## SiCl2F2 on the Si/Ti-terminated (0001) surface of Ti5Si3
RPBE//rev-vdW-DF2 results
remark: the same calculation in rev-vdW-DF2 missed its lab check; the program warned about an electronic state
adsorption energy E_ads (negative = bound): -0.97 eV
E_form using HF, SiH4, HCl and H2 gases as references: -4.65 eV

## β-Si3N4(0001) with NH2 and NH coverages of 6.0 and 6.0 nm⁻², band of the N-H stretch of weakly hydrogen-bonded NH bonded to two Si (2 modes per cell) at the reacting site before the step N-H* + SiCl4 → N-SiCl3* + HCl, A_cell = 1.5 nm²
r2SCAN+rVV10 results
average length of the stretching bonds: 1.021 Å
Cartesian interatomic force constant along the bond: 38.1 eV/Å²
H···N hydrogen bond distance: 2.24 Å